AuLa2 in Pnnm, on the lattice of La2Ir / r2SCAN+SOC / density of states within about 0.4 eV of the Fermi level 1.391 states/eV per atom
PbSnGe4 in Cm / SOGGA / density of states within about 0.4 eV of the Fermi level 0.208 states/eV per atom
Al4Ga2P3Sb3 in P3m1, on the lattice of Ga2Al4P3As3 / DFT-LDA / density of states within about 0.4 eV of the Fermi level 0.076 states/eV per atom
PtPd2NiV8 in C2/m / GGA-PBEsol / density of states within about 0.4 eV of the Fermi level 1.032 states/eV per atom / shear modulus (Hill average) 59.57 GPa / Young's modulus (Hill average) 164.0 GPa / highest zone-centre vibration of the computed cell 310.9 cm⁻¹ / energy of mixing from V4NiPd and V4PdPt in the Cmmm structure 5.473 meV/atom / Poisson's ratio (Hill average) 0.376
Zr2Hf4Mg3N3 in P-1 / GGA-PBEsol / density of states within about 0.4 eV of the Fermi level 0.573 states/eV per atom / shear modulus (Hill average) 42.95 GPa / Young's modulus (Hill average) 113.8 GPa / highest zone-centre vibration of the computed cell 538.5 cm⁻¹ / energy of mixing from MgZr2N and MgHf2N in the C2/m structure -1.281 meV/atom / Poisson's ratio (Hill average) 0.325
Ni3Na2 in C2/m / HSE / density of states within about 0.4 eV of the Fermi level 0.355 states/eV per atom / spin polarisation near the Fermi level -43.61 % / largest spin moment on one atom 0.985 μB
Si4Ge2SnC in Cm / SCAN+rVV10 / density of states within about 0.4 eV of the Fermi level 0.152 states/eV per atom
AgLiPdY3 in I4/mmm / SCAN / density of states within about 0.4 eV of the Fermi level 0.716 states/eV per atom
Al3Co2Rh in P4/mmm / r2SCAN+rVV10 / density of states within about 0.4 eV of the Fermi level 0.306 states/eV per atom / spin polarisation near the Fermi level 39.04 % / largest spin moment on one atom 0.432 μB
Ti2CoAl8 in P4/mmm / OFR2 / density of states within about 0.4 eV of the Fermi level 0.454 states/eV per atom
Si2Ge3C in Imm2 / r²SCAN / density of states within about 0.4 eV of the Fermi level 0.036 states/eV per atom / highest zone-centre vibration of the computed cell 651.1 cm⁻¹ / energy of mixing from Si5C and Ge5C in the Imm2 structure 70.18 meV/atom
RhLaC2 in Amm2 / HSE12+SOC / density of states within about 0.4 eV of the Fermi level 0.055 states/eV per atom